Computed values

crystal; space group; system; method; remark; result
YPS; Pnma; at 600 K; r²SCAN; -; "lattice thermal conductivity 3.2 W/(m K); isotopically pure lattice thermal conductivity 3.2 W/(m K); lattice thermal conductivity in 100 nm grains 2.7 W/(m K); lattice thermal diffusivity 1.6 mm²/s; isochoric heat capacity 2.01 MJ/(m³ K); heat capacity weighted anharmonic linewidth percent of frequency 2.1"
monoclinic tantalum trisulfide; -; at 600 K; r2SCAN+rVV10; "metallic, and in good metals electrons carry most of the heat; the lattice part leaves out scattering by electrons, so may be too high"; "lattice thermal conductivity 3.4 W/(m K); isotopically pure lattice thermal conductivity 3.5 W/(m K); lattice thermal conductivity in 100 nm grains 2.6 W/(m K); lattice thermal diffusivity 1.6 mm²/s; isochoric heat capacity 2.13 MJ/(m³ K); heat capacity weighted anharmonic linewidth percent of frequency 2.3"
VSnS₃; Pnma; at 300 K; r2SCAN+rVV10; "metallic, and in good metals electrons carry most of the heat; the lattice part leaves out scattering by electrons, so may be too high"; "lattice thermal conductivity (a) 0.73 W/(m K); lattice thermal conductivity (b) 2.1 W/(m K); lattice thermal conductivity (c) 0.59 W/(m K)"
BeZnTe₂; Pmc2₁; at 300 K; r2SCAN+rVV10; -; "lattice thermal conductivity 17 W/(m K); isotopically pure lattice thermal conductivity 18 W/(m K); lattice thermal conductivity in 100 nm grains 7.0 W/(m K); lattice thermal diffusivity 11 mm²/s; isochoric heat capacity 1.48 MJ/(m³ K); heat capacity weighted anharmonic linewidth percent of frequency 0.55"
MnMgGe₂O₆; C2/c; at 600 K; r2SCAN+U; -; "lattice thermal conductivity (a) 3.4 W/(m K); lattice thermal conductivity (b) 3.0 W/(m K); lattice thermal conductivity (c) 4.7 W/(m K)"
BiY₃S₆; R3̄; at 300 K; r2SCAN+rVV10; -; "lattice thermal conductivity 3.1 W/(m K); isotopically pure lattice thermal conductivity 3.2 W/(m K); lattice thermal conductivity in 100 nm grains 1.8 W/(m K); lattice thermal diffusivity 2.1 mm²/s; isochoric heat capacity 1.47 MJ/(m³ K); heat capacity weighted anharmonic linewidth percent of frequency 1.8"
Al₂SbAs; I4̄2d; at 300 K; r2SCAN+rVV10; -; "lattice thermal conductivity (a) 43 W/(m K); lattice thermal conductivity (b) 43 W/(m K); lattice thermal conductivity (c) 39 W/(m K)"
SnCdAsP; R3m; at 300 K; r2SCAN+rVV10; "metallic, and in good metals electrons carry most of the heat; the lattice part leaves out scattering by electrons, so may be too high"; "lattice thermal conductivity (a) 12 W/(m K); lattice thermal conductivity (b) 12 W/(m K); lattice thermal conductivity (c) 6.9 W/(m K)"
ZnK₂SiSe₄; Fddd; at 300 K; r2SCAN+rVV10; -; "lattice thermal conductivity 0.62 W/(m K); isotopically pure lattice thermal conductivity 0.64 W/(m K); lattice thermal conductivity in 100 nm grains 0.55 W/(m K); lattice thermal diffusivity 0.45 mm²/s; isochoric heat capacity 1.38 MJ/(m³ K); heat capacity weighted anharmonic linewidth percent of frequency 5.8"
Rb4MgF6; R-3c; at 300 K; r²SCAN; -; "lattice thermal conductivity 0.96 W/(m K); isotopically pure lattice thermal conductivity 0.97 W/(m K); lattice thermal conductivity in 100 nm grains 0.83 W/(m K); lattice thermal diffusivity 0.48 mm²/s; isochoric heat capacity 2.02 MJ/(m³ K); heat capacity weighted anharmonic linewidth percent of frequency 5.9"
KCaBe2(BO3)2F; P-31c; at 300 K; r²SCAN; -; "lattice thermal conductivity 4.6 W/(m K); isotopically pure lattice thermal conductivity 4.6 W/(m K); lattice thermal conductivity in 100 nm grains 3.7 W/(m K); lattice thermal diffusivity 1.9 mm²/s; isochoric heat capacity 2.40 MJ/(m³ K); heat capacity weighted anharmonic linewidth percent of frequency 2.3"
CdLi₂GeS₄; Pmn2₁; at 600 K; r²SCAN; -; "lattice thermal conductivity (a) 2.8 W/(m K); lattice thermal conductivity (b) 1.6 W/(m K); lattice thermal conductivity (c) 2.3 W/(m K)"
ScTaO₄ (scandium tantalate); Pnc2; at 600 K; r²SCAN; -; "lattice thermal conductivity 4.7 W/(m K); isotopically pure lattice thermal conductivity 4.7 W/(m K); lattice thermal conductivity in 100 nm grains 3.6 W/(m K); lattice thermal diffusivity 1.4 mm²/s; isochoric heat capacity 3.27 MJ/(m³ K); heat capacity weighted anharmonic linewidth percent of frequency 3.8"
V₂Ca₂BaO₈; R3̄; at 300 K; r²SCAN; -; "lattice thermal conductivity 2.1 W/(m K); isotopically pure lattice thermal conductivity 2.2 W/(m K); lattice thermal conductivity in 100 nm grains 1.8 W/(m K); lattice thermal diffusivity 0.93 mm²/s; isochoric heat capacity 2.32 MJ/(m³ K); heat capacity weighted anharmonic linewidth percent of frequency 3.0"
YCN₂F; Cmcm; at 300 K; r²SCAN; -; "lattice thermal conductivity (a) 9.6 W/(m K); lattice thermal conductivity (b) 4.8 W/(m K); lattice thermal conductivity (c) 6.7 W/(m K)"
CoSbAsO₆; P3̄1c; at 600 K; r2SCAN+U; -; "lattice thermal conductivity 5.5 W/(m K); isotopically pure lattice thermal conductivity 5.5 W/(m K); lattice thermal conductivity in 100 nm grains 4.2 W/(m K); lattice thermal diffusivity 1.6 mm²/s; isochoric heat capacity 3.49 MJ/(m³ K); heat capacity weighted anharmonic linewidth percent of frequency 2.5"